Computed values

At the r2SCAN on HSE06 geometries level, the titanium–zirconium complex (Ti(Hf)–Zr(Hf)) in m-HfO₂ (charge -1, spin 1/2, about C1 symmetry, nucleus: Zr with 7 O at 2.03 to 2.29 Å, part of the defect, 3.85 Å from the atom with the most spin) shows a net spin within the atom's Voronoi cell of 0.008 electrons.